Simulation summary

## the gas-phase abstraction Ir(EtCp)(chd) + CH3 → Ir(cyclo[C(CH2CH2)CHCHCHCH])(chd) + CH4, chd: 1,3-cyclohexadiene
ωB97X-D3(BJ) results
Hirshfeld charge of Ir in the first product: 0.15 e
interatomic distance R(C-H) of the newly created bond in the second product: 1.10 angstrom
Mayer's bond order for the new carbon-hydrogen bond in the second-listed product: 1.00
q_Hirshfeld(C) in product 2: -0.17 e

## the gas-phase abstraction Ir(EtCp)(chd) + CH3 → Ir(cyclo[CH2CHCHCHCHCH])(EtCp) + CH4, chd: 1,3-cyclohexadiene
ωB97X-D3(BJ) results
Hirshfeld charge of Ir in the first product: 0.15 e
interatomic distance R(C-H) of the newly created bond in the second product: 1.10 angstrom
Mayer's bond order for the new carbon-hydrogen bond in the second-listed product: 1.00
q_Hirshfeld(C) in product 2: -0.17 e